Relaxed structures from a DFT study of interstitial O at the threading edge (a-type) dislocation in AlN (P63mc)

They can include metastable forms and reference structures, such as a clean host or a free molecule. Learned potentials proposed many of the starting structures, and made any amorphous part.

The defect in the perfect supercell (Al336N336O), relaxed in r2SCAN:
673
Lattice="17.088 -18.8346 0 20.1949 18.8346 0 0 0 9.9566" pbc="T T T"
Al 32.614 -0.915 0.001
Al 34.168 1.773 0.019
Al 32.583 4.495 0.002
N 15.526 -14.36 1.847
N 17.085 -17.058 1.866
N 18.644 -14.359 1.859
N 21.754 -14.357 1.88
N 10.86 -11.661 1.885
N 13.958 -11.656 1.88
N 17.089 -11.661 1.876
N 20.19 -11.669 1.878
N 23.3 -11.666 1.882
N 9.313 -8.973 1.885
N 12.419 -8.97 1.886
N 15.528 -8.972 1.884
N 18.64 -8.971 1.884
N 21.745 -8.975 1.882
N 24.852 -8.975 1.884
N 7.764 -6.285 1.885
N 10.87 -6.282 1.885
N 13.977 -6.281 1.885
N 17.085 -6.281 1.884
N 20.194 -6.281 1.884
N 23.299 -6.284 1.885
N 26.405 -6.284 1.885
N 29.512 -6.284 1.887
N 6.214 -3.596 1.885
N 9.32 -3.593 1.884
N 12.426 -3.591 1.885
N 15.533 -3.591 1.885
N 18.64 -3.591 1.885
N 21.746 -3.591 1.885
N 24.851 -3.593 1.886
N 27.957 -3.594 1.887
N 31.064 -3.593 1.889
N 1.555 -0.911 1.885
N 4.664 -0.908 1.883
N 7.77 -0.904 1.884
N 10.875 -0.902 1.884
N 13.981 -0.901 1.884
N 17.087 -0.9 1.885
N 20.192 -0.9 1.885
N 23.298 -0.901 1.886
N 26.403 -0.903 1.888
N 29.509 -0.903 1.89
N 32.615 -0.899 1.897
N 35.726 -0.89 1.886
N 3.115 1.783 1.881
N 6.22 1.786 1.882
N 9.325 1.788 1.883
N 12.429 1.79 1.884
N 15.534 1.791 1.885
N 18.639 1.791 1.885
N 21.744 1.79 1.886
N 24.849 1.789 1.887
N 27.954 1.788 1.889
N 31.063 1.787 1.895
N 34.168 1.781 1.899
N 7.771 4.479 1.883
N 10.876 4.48 1.884
N 13.981 4.481 1.885
N 17.085 4.481 1.885
N 20.19 4.481 1.886
N 23.294 4.481 1.886
N 26.398 4.48 1.887
N 29.5 4.48 1.889
N 32.594 4.49 1.883
N 9.319 7.17 1.884
N 12.426 7.171 1.885
N 15.532 7.172 1.885
N 18.637 7.172 1.886
N 21.742 7.172 1.886
N 24.847 7.171 1.886
N 27.952 7.171 1.886
N 10.871 9.86 1.885
N 13.978 9.862 1.886
N 17.084 9.863 1.886
N 20.19 9.863 1.886
N 23.296 9.862 1.886
N 26.402 9.86 1.886
N 24.852 12.549 1.885
N 15.531 12.553 1.887
N 18.637 12.554 1.887
N 21.744 12.553 1.886
N 17.084 15.246 1.889
N 20.191 15.246 1.886
N 23.301 15.237 1.885
Al 13.968 -15.233 2.446
Al 15.526 -12.559 2.45
Al 17.092 -15.254 2.453
Al 20.196 -15.254 2.465
Al 12.415 -12.551 2.481
Al 18.636 -12.57 2.47
Al 21.744 -12.565 2.47
Al 10.867 -9.866 2.475
Al 13.976 -9.866 2.477
Al 17.085 -9.872 2.473
Al 20.19 -9.877 2.471
Al 23.297 -9.874 2.472
Al 26.404 -9.873 2.473
Al 9.317 -7.179 2.474
Al 12.424 -7.176 2.474
Al 15.532 -7.179 2.474
Al 18.639 -7.179 2.473
Al 21.744 -7.184 2.473
Al 24.85 -7.183 2.474
Al 27.957 -7.183 2.475
Al 4.661 -4.492 2.474
Al 7.767 -4.49 2.474
Al 10.873 -4.488 2.474
Al 13.98 -4.488 2.474
Al 17.086 -4.489 2.474
Al 20.192 -4.489 2.474
Al 23.296 -4.492 2.475
Al 26.402 -4.493 2.476
Al 29.509 -4.493 2.477
Al 3.112 -1.803 2.474
Al 6.217 -1.802 2.473
Al 9.323 -1.799 2.474
Al 12.428 -1.798 2.474
Al 15.533 -1.798 2.474
Al 18.639 -1.798 2.474
Al 21.743 -1.799 2.475
Al 24.848 -1.801 2.476
Al 27.953 -1.802 2.478
Al 31.059 -1.803 2.479
Al 34.177 -1.796 2.478
Al 1.56 0.889 2.465
Al 4.667 0.888 2.472
Al 7.771 0.89 2.473
Al 10.876 0.892 2.473
Al 13.981 0.893 2.474
Al 17.085 0.893 2.474
Al 20.19 0.892 2.475
Al 23.294 0.891 2.476
Al 26.399 0.89 2.477
Al 29.504 0.889 2.48
Al 32.615 0.893 2.492
Al 35.737 0.901 2.488
Al 6.216 3.581 2.471
Al 9.322 3.582 2.473
Al 12.427 3.583 2.474
Al 15.532 3.583 2.474
Al 18.637 3.584 2.475
Al 21.741 3.583 2.475
Al 24.845 3.583 2.476
Al 27.948 3.583 2.478
Al 31.053 3.587 2.482
Al 7.764 6.272 2.472
Al 10.872 6.273 2.473
Al 13.978 6.274 2.474
Al 17.084 6.274 2.475
Al 20.189 6.275 2.475
Al 23.294 6.275 2.476
Al 26.399 6.275 2.476
Al 29.505 6.278 2.477
Al 12.424 8.963 2.474
Al 15.531 8.965 2.475
Al 18.637 8.965 2.475
Al 21.743 8.966 2.475
Al 24.849 8.966 2.475
Al 27.956 8.966 2.475
Al 13.977 11.654 2.476
Al 17.085 11.655 2.476
Al 20.191 11.656 2.475
Al 23.298 11.656 2.475
Al 26.406 11.654 2.475
Al 15.532 14.345 2.477
Al 18.64 14.347 2.476
Al 21.747 14.347 2.475
Al 20.196 17.04 2.475
N 17.115 -15.274 4.333
N 13.938 -15.233 4.321
N 15.513 -12.557 4.322
N 20.207 -15.261 4.36
N 12.412 -12.556 4.382
N 18.633 -12.568 4.372
N 21.746 -12.564 4.37
N 10.866 -9.868 4.375
N 13.974 -9.864 4.375
N 17.084 -9.868 4.368
N 20.192 -9.874 4.371
N 23.299 -9.873 4.372
N 26.406 -9.871 4.373
N 9.318 -7.18 4.374
N 12.424 -7.176 4.373
N 15.532 -7.175 4.373
N 18.64 -7.176 4.371
N 21.745 -7.181 4.373
N 24.852 -7.182 4.373
N 27.958 -7.181 4.374
N 4.662 -4.494 4.373
N 7.768 -4.492 4.373
N 10.874 -4.489 4.373
N 13.98 -4.487 4.373
N 17.086 -4.486 4.373
N 20.193 -4.487 4.373
N 23.298 -4.49 4.374
N 26.404 -4.491 4.375
N 29.51 -4.491 4.376
N 3.114 -1.807 4.372
N 6.22 -1.805 4.372
N 9.324 -1.801 4.373
N 12.429 -1.798 4.373
N 15.534 -1.797 4.373
N 18.639 -1.797 4.374
N 21.745 -1.798 4.374
N 24.85 -1.8 4.376
N 27.955 -1.801 4.378
N 31.062 -1.8 4.378
N 34.174 -1.795 4.378
N 1.566 0.879 4.358
N 4.673 0.883 4.369
N 7.775 0.888 4.371
N 10.878 0.891 4.373
N 13.982 0.893 4.373
N 17.086 0.893 4.374
N 20.191 0.893 4.375
N 23.296 0.892 4.375
N 26.4 0.89 4.377
N 29.507 0.889 4.38
N 32.625 0.9 4.4
N 35.72 0.908 4.407
N 6.222 3.578 4.369
N 9.325 3.581 4.372
N 12.429 3.583 4.373
N 15.533 3.584 4.374
N 18.638 3.584 4.374
N 21.742 3.583 4.375
N 24.845 3.582 4.376
N 27.947 3.581 4.377
N 31.047 3.582 4.38
N 7.767 6.272 4.372
N 10.873 6.274 4.373
N 13.979 6.275 4.374
N 17.085 6.275 4.374
N 20.19 6.275 4.375
N 23.295 6.274 4.375
N 26.399 6.274 4.376
N 29.504 6.275 4.376
N 12.425 8.965 4.374
N 15.531 8.966 4.375
N 18.637 8.966 4.375
N 21.743 8.965 4.375
N 24.849 8.965 4.375
N 27.956 8.964 4.375
N 13.978 11.656 4.375
N 17.085 11.657 4.375
N 20.191 11.656 4.375
N 23.297 11.655 4.375
N 26.406 11.653 4.374
N 15.532 14.347 4.377
N 18.638 14.348 4.376
N 21.745 14.347 4.375
N 20.19 17.042 4.377
Al 34.182 1.836 4.92
Al 32.61 4.485 4.945
Al 17.115 -17.04 4.977
Al 15.561 -14.384 4.976
Al 18.646 -14.366 4.968
Al 21.753 -14.361 4.959
Al 10.864 -11.659 4.966
Al 13.988 -11.668 4.951
Al 17.068 -11.677 4.962
Al 20.187 -11.671 4.962
Al 23.297 -11.668 4.961
Al 9.315 -8.972 4.964
Al 12.423 -8.97 4.961
Al 15.534 -8.972 4.96
Al 18.638 -8.974 4.958
Al 21.743 -8.978 4.962
Al 24.85 -8.977 4.962
Al 7.765 -6.284 4.963
Al 10.871 -6.281 4.963
Al 13.979 -6.281 4.962
Al 17.087 -6.281 4.962
Al 20.193 -6.282 4.962
Al 23.297 -6.286 4.963
Al 26.403 -6.287 4.964
Al 29.51 -6.287 4.964
Al 6.216 -3.596 4.963
Al 9.321 -3.593 4.963
Al 12.427 -3.591 4.963
Al 15.533 -3.591 4.963
Al 18.639 -3.591 4.963
Al 21.745 -3.593 4.963
Al 24.849 -3.595 4.964
Al 27.955 -3.597 4.965
Al 31.063 -3.599 4.964
Al 1.564 -0.904 4.962
Al 4.667 -0.907 4.961
Al 7.771 -0.904 4.962
Al 10.876 -0.902 4.962
Al 13.981 -0.901 4.963
Al 17.086 -0.901 4.963
Al 20.191 -0.901 4.964
Al 23.296 -0.902 4.964
Al 26.4 -0.904 4.966
Al 29.506 -0.906 4.967
Al 32.618 -0.91 4.961
Al 35.728 -0.897 4.97
Al 3.119 1.783 4.955
Al 6.222 1.786 4.96
Al 9.325 1.788 4.962
Al 12.429 1.789 4.963
Al 15.533 1.79 4.963
Al 18.638 1.79 4.964
Al 21.742 1.789 4.964
Al 24.846 1.789 4.965
Al 27.949 1.789 4.965
Al 31.055 1.791 4.963
Al 7.77 4.478 4.961
Al 10.875 4.479 4.962
Al 13.98 4.48 4.963
Al 17.085 4.481 4.964
Al 20.189 4.481 4.964
Al 23.292 4.481 4.965
Al 26.395 4.481 4.965
Al 29.496 4.484 4.963
Al 9.318 7.169 4.962
Al 12.425 7.17 4.963
Al 15.531 7.171 4.964
Al 18.637 7.172 4.964
Al 21.742 7.172 4.964
Al 24.846 7.172 4.965
Al 27.952 7.173 4.965
Al 10.869 9.858 4.963
Al 13.977 9.86 4.964
Al 17.084 9.862 4.964
Al 20.19 9.862 4.964
Al 23.296 9.862 4.964
Al 26.403 9.861 4.964
Al 24.853 12.549 4.964
Al 15.531 12.55 4.965
Al 18.639 12.553 4.965
Al 21.745 12.553 4.964
Al 17.087 15.242 4.966
Al 20.193 15.246 4.964
Al 23.305 15.238 4.963
N 15.332 -15.312 6.703
N 16.011 -13.933 6.738
N 17.206 -17.147 6.858
N 18.73 -14.39 6.857
N 21.782 -14.361 6.857
N 10.864 -11.668 6.866
N 20.197 -11.667 6.86
N 23.304 -11.666 6.86
N 13.96 -11.635 6.862
N 17.131 -11.566 6.86
N 9.313 -8.975 6.864
N 12.412 -8.961 6.861
N 15.529 -8.955 6.863
N 21.749 -8.974 6.861
N 24.853 -8.975 6.862
N 18.66 -8.941 6.858
N 7.764 -6.286 6.863
N 10.868 -6.279 6.863
N 13.975 -6.276 6.862
N 17.087 -6.274 6.863
N 20.2 -6.271 6.861
N 23.3 -6.283 6.863
N 26.405 -6.285 6.864
N 29.51 -6.289 6.864
N 6.217 -3.6 6.863
N 9.32 -3.594 6.862
N 12.426 -3.59 6.863
N 15.533 -3.589 6.863
N 18.641 -3.588 6.863
N 21.748 -3.588 6.863
N 24.851 -3.593 6.864
N 27.956 -3.596 6.866
N 31.059 -3.608 6.864
N 1.579 -0.942 6.861
N 4.674 -0.917 6.862
N 7.774 -0.906 6.862
N 10.877 -0.902 6.862
N 13.981 -0.9 6.863
N 17.087 -0.899 6.863
N 20.193 -0.899 6.864
N 23.298 -0.9 6.864
N 26.402 -0.903 6.866
N 29.507 -0.907 6.869
N 32.601 -0.944 6.863
N 35.717 -0.881 6.87
O 34.033 1.62 6.865
N 3.154 1.765 6.857
N 6.235 1.783 6.86
N 9.33 1.788 6.861
N 12.431 1.79 6.862
N 15.534 1.791 6.863
N 18.639 1.791 6.863
N 21.743 1.791 6.864
N 24.847 1.79 6.865
N 27.949 1.789 6.866
N 31.053 1.781 6.871
N 7.781 4.479 6.86
N 10.879 4.48 6.862
N 13.982 4.481 6.863
N 17.086 4.482 6.863
N 20.19 4.481 6.864
N 23.293 4.481 6.864
N 26.393 4.481 6.865
N 29.486 4.481 6.863
N 32.579 4.458 6.863
N 9.321 7.17 6.862
N 12.427 7.171 6.863
N 15.532 7.172 6.864
N 18.637 7.172 6.864
N 21.742 7.172 6.864
N 24.846 7.172 6.864
N 27.951 7.171 6.865
N 10.871 9.859 6.863
N 13.978 9.861 6.864
N 17.084 9.862 6.864
N 20.19 9.862 6.864
N 23.295 9.861 6.864
N 26.402 9.859 6.864
N 24.854 12.545 6.863
N 15.531 12.551 6.865
N 18.637 12.553 6.865
N 21.743 12.552 6.864
N 17.085 15.242 6.867
N 20.189 15.245 6.865
N 23.308 15.225 6.862
Al 17.122 -15.292 7.405
Al 20.24 -15.273 7.448
Al 18.629 -12.584 7.429
Al 21.747 -12.568 7.446
Al 20.192 -9.875 7.447
Al 23.298 -9.874 7.45
Al 13.967 -9.841 7.448
Al 35.803 0.92 7.439
Al 6.233 3.578 7.45
Al 7.767 6.271 7.45
Al 20.201 17.041 7.45
Al 12.425 -12.556 7.451
Al 15.566 -12.381 7.497
Al 10.868 -9.868 7.452
Al 26.405 -9.873 7.452
Al 17.111 -9.815 7.453
Al 9.318 -7.18 7.452
Al 12.421 -7.17 7.452
Al 15.531 -7.167 7.452
Al 18.648 -7.162 7.452
Al 21.745 -7.182 7.451
Al 24.85 -7.183 7.452
Al 27.956 -7.185 7.453
Al 4.665 -4.498 7.453
Al 7.77 -4.493 7.452
Al 10.873 -4.487 7.452
Al 13.979 -4.484 7.452
Al 17.087 -4.484 7.452
Al 20.195 -4.484 7.452
Al 23.297 -4.491 7.453
Al 26.401 -4.494 7.454
Al 29.505 -4.5 7.455
Al 3.126 -1.821 7.453
Al 6.225 -1.807 7.452
Al 9.325 -1.8 7.452
Al 12.429 -1.797 7.452
Al 15.533 -1.796 7.452
Al 18.639 -1.796 7.453
Al 21.744 -1.797 7.453
Al 24.847 -1.801 7.454
Al 27.949 -1.805 7.456
Al 31.045 -1.83 7.459
Al 34.177 -1.804 7.46
Al 1.628 0.844 7.459
Al 32.513 0.792 7.48
Al 4.691 0.878 7.45
Al 7.78 0.888 7.451
Al 10.879 0.892 7.452
Al 13.982 0.893 7.452
Al 17.086 0.893 7.453
Al 20.19 0.893 7.453
Al 23.293 0.892 7.454
Al 26.394 0.889 7.455
Al 29.486 0.884 7.459
Al 33.983 3.459 7.534
Al 9.328 3.581 7.451
Al 12.429 3.583 7.452
Al 15.533 3.584 7.453
Al 18.637 3.584 7.453
Al 21.74 3.584 7.454
Al 24.842 3.583 7.455
Al 27.937 3.584 7.456
Al 31.014 3.583 7.459
Al 10.873 6.273 7.452
Al 13.979 6.274 7.452
Al 17.084 6.274 7.453
Al 20.189 6.275 7.453
Al 23.294 6.275 7.454
Al 26.398 6.276 7.454
Al 29.503 6.278 7.455
Al 12.424 8.963 7.453
Al 15.531 8.964 7.453
Al 18.637 8.965 7.454
Al 21.743 8.965 7.454
Al 24.848 8.966 7.454
Al 27.955 8.966 7.454
Al 13.977 11.652 7.454
Al 17.085 11.654 7.454
Al 20.191 11.655 7.454
Al 23.298 11.655 7.453
Al 26.407 11.652 7.453
Al 15.532 14.341 7.455
Al 18.641 14.345 7.455
Al 21.747 14.346 7.452
N 17.083 -15.26 9.322
N 12.413 -12.561 9.348
N 18.633 -12.565 9.336
N 21.747 -12.566 9.347
N 13.971 -9.858 9.349
N 20.191 -9.872 9.349
N 35.709 0.91 9.323
N 13.928 -15.271 9.376
N 20.209 -15.265 9.35
N 15.516 -12.532 9.373
N 10.867 -9.869 9.352
N 17.086 -9.853 9.354
N 23.299 -9.873 9.35
N 26.406 -9.871 9.351
N 9.318 -7.18 9.352
N 12.423 -7.174 9.352
N 15.531 -7.172 9.352
N 18.641 -7.172 9.352
N 21.745 -7.181 9.351
N 24.852 -7.182 9.352
N 27.958 -7.181 9.353
N 4.662 -4.494 9.353
N 7.769 -4.492 9.352
N 10.874 -4.488 9.352
N 13.979 -4.486 9.352
N 17.086 -4.485 9.352
N 20.193 -4.486 9.352
N 23.298 -4.49 9.353
N 26.403 -4.491 9.354
N 29.51 -4.492 9.355
N 3.115 -1.808 9.353
N 6.221 -1.805 9.352
N 9.325 -1.801 9.351
N 12.429 -1.798 9.352
N 15.534 -1.796 9.352
N 18.639 -1.796 9.352
N 21.745 -1.798 9.353
N 24.849 -1.8 9.354
N 27.954 -1.801 9.355
N 31.061 -1.803 9.358
N 34.17 -1.795 9.359
N 1.571 0.877 9.359
N 4.675 0.882 9.351
N 7.776 0.888 9.351
N 10.878 0.891 9.351
N 13.982 0.893 9.352
N 17.086 0.893 9.352
N 20.191 0.893 9.353
N 23.296 0.892 9.354
N 26.4 0.89 9.355
N 29.505 0.889 9.357
N 32.61 0.885 9.352
N 6.223 3.578 9.35
N 9.325 3.581 9.351
N 12.429 3.583 9.352
N 15.533 3.584 9.352
N 18.638 3.584 9.353
N 21.742 3.583 9.353
N 24.845 3.582 9.354
N 27.947 3.58 9.355
N 31.044 3.579 9.355
N 7.767 6.272 9.35
N 10.873 6.274 9.351
N 13.979 6.275 9.352
N 17.085 6.275 9.353
N 20.19 6.275 9.353
N 23.295 6.274 9.354
N 26.399 6.273 9.354
N 29.504 6.272 9.354
N 12.425 8.965 9.352
N 15.532 8.966 9.353
N 18.637 8.966 9.353
N 21.743 8.965 9.353
N 24.849 8.965 9.353
N 27.956 8.964 9.353
N 13.978 11.655 9.354
N 17.085 11.657 9.354
N 20.191 11.656 9.354
N 23.297 11.655 9.353
N 26.406 11.653 9.353
N 15.531 14.347 9.355
N 18.638 14.348 9.354
N 21.744 14.347 9.353
N 20.19 17.043 9.351
Al 17.099 -17.043 9.92
Al 15.537 -14.352 9.903
Al 18.642 -14.361 9.913
Al 21.754 -14.359 9.938
Al 10.862 -11.659 9.942
Al 17.096 -11.654 9.941
Al 20.188 -11.671 9.931
Al 23.298 -11.668 9.938
Al 13.961 -11.648 9.949
Al 9.315 -8.972 9.942
Al 12.421 -8.966 9.943
Al 15.531 -8.967 9.942
Al 18.643 -8.968 9.943
Al 21.744 -8.978 9.939
Al 24.85 -8.977 9.94
Al 7.765 -6.284 9.942
Al 10.871 -6.28 9.942
Al 13.978 -6.279 9.942
Al 17.086 -6.279 9.941
Al 20.194 -6.281 9.942
Al 23.297 -6.286 9.941
Al 26.403 -6.287 9.942
Al 29.51 -6.287 9.944
Al 6.216 -3.596 9.942
Al 9.321 -3.593 9.942
Al 12.427 -3.591 9.941
Al 15.533 -3.59 9.941
Al 18.639 -3.591 9.942
Al 21.745 -3.592 9.942
Al 24.849 -3.595 9.943
Al 27.954 -3.597 9.944
Al 31.062 -3.6 9.947
Al 1.562 -0.909 9.945
Al 4.668 -0.908 9.941
Al 7.772 -0.904 9.941
Al 10.876 -0.902 9.941
Al 13.981 -0.901 9.941
Al 17.086 -0.901 9.942
Al 20.191 -0.901 9.942
Al 23.296 -0.902 9.943
Al 26.4 -0.904 9.945
Al 29.504 -0.907 9.948
Al 35.728 -0.892 9.936
Al 3.122 1.783 9.942
Al 6.223 1.786 9.94
Al 9.325 1.788 9.941
Al 12.429 1.79 9.941
Al 15.533 1.79 9.942
Al 18.638 1.79 9.942
Al 21.742 1.79 9.943
Al 24.846 1.789 9.944
Al 27.948 1.788 9.947
Al 7.77 4.478 9.94
Al 10.875 4.48 9.941
Al 13.98 4.48 9.942
Al 17.085 4.481 9.942
Al 20.189 4.481 9.943
Al 23.292 4.481 9.943
Al 26.394 4.481 9.945
Al 29.493 4.483 9.948
Al 9.318 7.168 9.94
Al 12.425 7.17 9.941
Al 15.531 7.171 9.942
Al 18.637 7.172 9.943
Al 21.742 7.172 9.943
Al 24.846 7.172 9.943
Al 27.951 7.173 9.944
Al 10.87 9.858 9.942
Al 13.977 9.86 9.942
Al 17.084 9.862 9.943
Al 20.19 9.862 9.943
Al 23.296 9.862 9.943
Al 26.403 9.861 9.943
Al 24.853 12.549 9.943
Al 15.531 12.55 9.944
Al 18.638 12.553 9.943
Al 21.745 12.553 9.942
Al 17.086 15.241 9.946
Al 20.193 15.246 9.942
Al 23.304 15.237 9.943
Al 31.051 1.79 9.955
